Calculated properties

zinc-blende CdTe, hydrogen–vacancy complex (H$_{i}$–Va$_{Cd}$), charge +1, Cs symmetry, further mode above the host's phonon bands: the only one, largest on a Te with 1 Te, 2 Cd and 1 H as neighbours by DFT-r2SCAN -> harmonic vibrational frequency 164 cm-1
Cu/Ag(111) (single adatom, B step, triangular microfacet) by transition-state theory on r2SCAN+rVV10 (remark: this method missed its lab check on barriers) -> ledge-diffusion hop rate per path along the step bottom at 25 °C 1.2e+07 s⁻¹, ledge-diffusion hop rate per path along the step bottom at 100 °C 1.4e+08 s⁻¹, ledge-diffusion hop rate per path along the step bottom at 250 °C 2.2e+09 s⁻¹, ledge-diffusion hop rate per path along the step bottom at 400 °C 1e+10 s⁻¹
oxidative-addition intermediate for IrCl3(g) + SiH2Cl2(g) → Ir(SiH2Cl)Cl4(g), triplet, with both the old and the new bonds, off the path by PW6B95-D3(BJ)//ωB97X-D3(BJ) (remark: not checked against measurements; strong spin-orbit coupling is left out) -> relative enthalpy at 298 K (vs. separated reactants) -41.1 kJ mol⁻¹
bixbyite In$_{2}$O$_{3}$, titanium–nitrogen complex (Ti$_{In}$–N$_{O}$), In site (6 × O, 2.13–2.23 Å), q = 0 by DFT-r2SCAN -> QTAIM charge of a single O atom 3.2 Å away from the defect centre -1.29 e, QTAIM charge of a single O atom 3.5 Å away from the defect centre -1.28 e, QTAIM charge of a single O atom 3.6 Å away from the defect centre -1.28 e, QTAIM charge of a single In atom 3.6 Å away from the defect centre 1.93 e, average net Bader charge of 2 oxygen atoms at a distance of 3.7 Å from the defect centre -1.29 e, QTAIM charge of a single O atom 3.8 Å away from the defect centre -1.29 e
oxygen vacancy with incorporated sulfur near the interface between amorphous SiO$_{2}$ and the amorphous InGaZnO$_{4}$ beneath it, d$_{int}$ = 0.7 Å (in a-InGaZnO$_{4}$, from interface #2) by DFT-HSE06 (remark: one site in one model; a lower structure may be missing; not checked against measurements) -> detachment energy of sulfur as a free atom, with the charge state staying at +2 1.98 eV, sulfur binding energy (positive when bound, relative to the free atom) for E$_{F}$ at the top of the valence band of amorphous InGaZnO$_{4}$ 1.98 eV, E$_{b}$(S) at E$_{F}$ = midgap of a-InGaZnO$_{4}$ (vs. free S atom, E$_{b}$ > 0 means bound) 1.98 eV, energy released on binding a free S atom, with the Fermi level at the conduction-band minimum of amorphous InGaZnO$_{4}$ 3.45 eV
reaction HI* → H* + I* on Ir(111) precovered with 1.9 (MeCp) per nm², A = 1.61 nm² by harmonic transition-state theory on r2SCAN+rVV10//rev-vdW-DF2 (remark: the same calculation in rev-vdW-DF2 missed its lab check on clean surfaces' barriers; the saddle is mainly another motion than the bond's breaking) -> log10 of the forward rate constant in s⁻¹ at 200 °C 10.4, log10 of the forward rate constant in s⁻¹ at 300 °C 10.8, log10 of the forward rate constant in s⁻¹ at 400 °C 11.1, lg(k$_{rev}$/s⁻¹) at 300 °C, site-normalised, unit coverages -5.5
clean (110) surface of molybdenum, band of the rock of CH3 bonded to three Mo (the higher in wavenumber of 2 such; one mode per cell) at the reacting site after the step AlMe3 → AlMe2* + Me*, simulation cell of 1.1 nm² by rev-vdW-DF2 (remark: such values missed their lab check in r2SCAN+rVV10; the product may have lower forms) -> harmonic frequency 568 cm-1
a regular Al-O bond near the interface of Al2SiO5 on GaN(0001), 1.4 Å into the amorphous Al2SiO5 from interface 1, the Ga face, (0001), of GaN against Al2SiO5, total charge 0, reaction: among the atoms of Al-O + HF, a step that breaks O-H, O-Al, O-Al, Al-F, Al-O and Al-F and forms O-H, Al-O, Al-F and Al-O by HISS (remark: one path at one site in one model; an end point may not be fully relaxed; the path dips below its end; not checked against measurements) -> reaction energy 0.51 eV
cubic AlP, silver incorporated on the aluminum sublattice by DFT-HSE06 (remark: less sure for a partly filled d or f shell) -> transition level ε(+1/0) measured from the VBM 0.25 eV, transition level ε(+1/0) measured down from the CBM 2.03 eV, transition level ε(0/-1) measured from the VBM 0.88 eV, transition level ε(0/-1) measured down from the CBM 1.40 eV, transition level ε(-1/-2) measured from the VBM 1.39 eV, transition level ε(-1/-2) measured down from the CBM 0.89 eV
amorphous ternary oxide containing gallium and zinc in a mole ratio of 5 to 1, Ga atom (with a share of the trapped electrons; neighbours O at 1.90, 1.91 and 1.97 Å; nearest metal Zn at 2.46 Å; 2.39 Å from the defect) at interstitial H (charge -1; as a hydroxyl; nearest metals Ga at 2.4 Å, Ga at 2.5 Å, Zn at 2.8 Å, Ga at 2.9 Å and Ga at 3.0 Å) by DFT-r2SCAN (remark: such values missed their lab check; a learned potential made the glass; metals trap two of the electrons; includes a lasting rearrangement of the glass) -> C_Q(⁷¹Ga) -30.3 MHz, quadrupolar asymmetry 0.32
gallium silicate model compound SiF$_{3}$-OGa(OH)$_{2}$(H$_{2}$O) undergoing Si–O rupture through acidic hydrolysis with H$_{3}$O⁺ in aqueous medium, 3 additional explicit water molecules, 1 M etchant, associative mechanism by PBE0-D3(BJ)/SMD//B3LYP-D4 (remark: this method missed its lab check; includes the metal's uptake of water; the metal may hold too few waters; forms with a further bridge, which can be much lower, were left out) -> G$_{rel}$ of the reactant complex (RC) at 25 °C, with the infinitely separated reactants set to zero -13.1 kJ mol⁻¹, Gibbs free energy of the first transition state (Si-O bond formation) relative to the separated reactants at 25 °C 21.8 kJ mol⁻¹, relative Gibbs energy of intermediate 1 (adduct, 25 °C, separated reactants = 0) 18.3 kJ mol⁻¹, relative free energy at 25 °C of the adduct formed as the second intermediate, with the sum of the isolated reactants set to zero 4.7 kJ mol⁻¹, ΔG(separated reactants → TS3) at 25 °C with 2 H transfers in TS3 24.1 kJ mol⁻¹, ΔG(INT3, adduct) vs. separated reactants at 25 °C 9.0 kJ mol⁻¹
clean (111) surface of copper, C atom (bonded to H, 2 C and Sc; one of 10 alike) of intact adsorbed ScCp3, coverage 1.14 × 10¹⁴ cm⁻² by r2SCAN+rVV10 (remark: partly dissociated, with a bond stretched by over 18%) -> carbon–hydrogen bond length 1.08 Å, minimum bond distance r$_{min}$(C–C) 1.41 Å, d$_{max}$(C–C) 1.42 Å, carbon–scandium bond length 2.46 Å, height h above the top non-H atom of the adsorbate-free slab 4.5 Å
alpha-Al$_{2}$O$_{3}$ [R$\bar{3}$c], rhenium incorporated on the aluminum sublattice, charge -1, spin 1/2, about C1 symmetry, nucleus: Al with 6 O at 1.85 to 2.00 Å, 3.55 Å from the atom with the most spin by DFT-HSE06 (remark: the isotropic part lacks core polarization) -> a$_{iso}$(²⁷Al) 18.0 MHz, b(²⁷Al) = (A$_{∥}$ − A$_{iso}$)/2 1.29 MHz
vitreous TiSi$_{2}$O$_{6}$, one HCl molecule, at one cell's bottleneck, in a ring of 1 Ti, 7 Si and 8 O atoms, centred 1.76 Å from the nearest atom of the undisturbed glass, closest contact H to O 1.69 Å, at the transition state by r2SCAN+rVV10 (remark: a learned potential made the glass; bonds of the glass change; for the intact gas, which may also react with the glass; counted from a lower form of the glass) -> sum of the net Bader charges of the molecule's atoms -0.01 e, internuclear distance of the molecule's bond 1.305 Å, largest atomic displacement u$_{max}$ (glass atoms only) 0.87 Å, energy cost of deforming the glass 1.50 eV
α-cristobalite SiO2(101) with 4.9 single silanols per nm², band of the umbrella of CH3 bonded to Si (3 modes per cell) at the reacting site before the step O-SiMe3* + ZrCp(NMe2)3 → O-Zr(C5H5)(NMe2)2* + SiMe3(NMe2) (earlier: SiMe3(NMe2) binds at O-H and loses NMe2 as HNMe2), 1.6 nm² cell by r2SCAN+rVV10 (remark: such values missed their lab check in r2SCAN+rVV10) -> lowest harmonic frequency in the band 1268 cm-1, highest harmonic frequency in the band 1279 cm-1
Σ11 (332)[1-10] symmetric tilt grain boundary in rock-salt HfN by LAK + Landauer transport (remark: the same calculation in r2SCAN missed its lab check on pure metals' clean boundaries; may depend on the cell's size) -> area-specific resistance 1.97 fΩ m², mean electron reflectivity 69.7 %, Landauer conductance per unit area 0.3547 ×10¹⁵ S/m²
interstitial H atom near the interface of a Si$_{2}$N$_{2}$O layer on Si(001), depth 1.0 Å in Si (interface 1), bonded to 1 Si in charge state +1 and to 1 Si in charge state -1 by TASK (remark: one site in one model; one charge is only metastable; includes a wider rearrangement of the stack; the same calculation in HSE06 missed its lab check) -> +1/0 CTL with respect to the VBM of Si 2.78 eV
4H-SiC [P6$_{3}$mc], titanium–carbon complex (Ti$_{Si}$–C$_{Si}$), 4H polytype, charge -1, spin 1/2, on the quasi-cubic site of Si and the quasi-cubic site of Si, about C1 symmetry, nucleus: Si with 4 C at 1.84 to 1.90 Å, 3.17 Å from the atom with the most spin by DFT-HSE06 -> spin-up minus spin-down electron count in the atom's Voronoi cell 0.009 electrons, local s-channel spin population (PAW-sphere projection) 0.003 electrons, PAW-sphere p spin population of the atom 0.004 electrons
substrate-free HfO$_{2}$ film 6 cation layers thick, cut parallel to the ($\bar{1}$11) plane of the monoclinic P21/c crystal, with 2 H2O taken up on each face, doped with 1 Al for Hf and 1 interstitial H per 44 Å² cell, dopants in the middle layers by r2SCAN on r2SCAN+rVV10 geometries (remark: not checked against measurements) -> E$_{sol}$ (from α-Al2O3 and H$_{2}$O, releasing m-HfO$_{2}$) 1.101 eV per Al
lone Zr adatom at a B-type step edge on the Zr(0001) surface by r2SCAN+rVV10 (remark: this method missed its lab check on barriers; the slab's magnetism may be an artefact) -> terrace hopping barrier, upper terrace 0.006 eV, migration barrier along the step bottom, by hopping 0.260 eV, activation energy for hopping down over the step edge, starting at the upper edge 1.414 eV, Ehrlich–Schwoebel barrier for hopping (step-descent saddle energy minus terrace saddle energy) 1.236 eV, E$_{a}$ for step descent by exchange (initial state at the upper step edge) 0.216 eV, additional step-edge barrier for exchange descent, taken as descent saddle energy minus terrace saddle energy 0.038 eV
layered hexagonal phase of Zn$_{0.67}$Mg$_{0.33}$O with yttrium on 12.5% of the cation sites and a compensating cation-vacancy concentration of 6.25% of those sites, constrained to stay flat, no applied stress, one SQS realization with cell contents Zn$_{23}$Mg$_{16}$Y$_{6}$O$_{48}$ by r2SCAN+rVV10 -> ECN of Zn 4.4, average bond length of Zn 2.035 Å, ECN of Mg 4.6, average bond length of Mg 2.032 Å, ECN of Y 4.8, average bond length of Y 2.179 Å
hydroxylated anatase TiO2(001), with 4.7 terminal OH per nm², O atom (bonded to H and O, and to Ti of the surface) of intact adsorbed H2O2, coverage 0.78 per nm² by HSE06 ΔSCF on r2SCAN+rVV10 geometries (remark: the real surface's full reconstruction is left out; less sure, as electrons probably drifted into a level that the hole pulls down) -> O 1s core ionization energy (relative to the vacuum level of the surface with no adsorbate, calibrated using one experimental peak) 540.38 eV, O 1s CLS relative to the substrate component 4.63 eV
normal spinel MgAl$_{2}$O$_{4}$, interstitial platinum by DFT-r2SCAN -> Q$_{Bader}$(Pt), q = +2 0.74 e, Q$_{Bader}$(Pt), q = +1 0.17 e, Q$_{Bader}$(Pt), q = 0 -0.39 e
amorphous ternary oxide containing gallium and zinc in a mole ratio of 2 to 1, O atom (bonded to 2 Ga and 1 Zn at 1.83 to 1.93 Å) (the lower in coupling of 2 such), non-defective cell, melt-quench realization 8 by HSE06 on r2SCAN geometries (remark: such values missed their lab check; a learned potential made the glass) -> NQCC C_Q for ¹⁷O 4.89 MHz